The (001) facet of Rh2Pt intermetallic (I4/mmm, #139) (11.5 Å slab) was studied in r2SCAN+SOC, where its surface energy equals 2.79 J/m2.

the Sc4SiPS2(100) surface (I-4m2, #119) (5.2 Å slab) was studied in GGA-PBEsol, where its surface energy equals 0.85 J/m2.

Within GGA-PBEsol, the (100) surface of Ga3Al2P5 (C2) (4.3 Å film) is found to have an ionization potential (IP) of 5.04 eV.

the ordered Zr0.25Ti0.75N(100) surface (I4/mmm, #139) (4.3 Å slab) was studied in EV93, where its work function equals 2.20 eV.

Within GGA-PBEsol, a (010)-cut slab of Mn2GeO4 (around 14 angstroms thick, outermost manganese swapped out for cobalt) is found to have an avg. NN distance r_NN of 1.928 Å, a geometric thickness (center to center of the outermost atoms) of 12.15 Å and a nearest-neighbor distance between a substituted site and the rest of the film of 1.873 Å.

A neutral Sn-on-Si antisite (site 5 of 7) in Si7Ge4Sn3 (Cm) (42-atom cell) was studied in HSE06 hybrid DFT, where its calculated width of the largest electronic gap close to E_F equals 0.732 eV and its calculated occupied-unoccupied gap equals 0.732 eV.

Within GAM, a neutral Ge self-interstitial (Ge_i) in NbGeAs (P4/nmm, #129) (24-atom supercell, referenced to the pure elements) (remark: doubtful: it includes the strain energy of another functional's geometry) is found to have an E_form of 4.54 eV.

the Hf2CSb(11-20) surface (R-3m, #166) (5.1 Å slab) was studied in r2SCAN meta-GGA, where its avg. NN distance r_NN equals 2.431 Å, its film thickness measured between the outermost atomic centers equals 4.334 Å and its closest atom–atom distance equals 2.201 Å.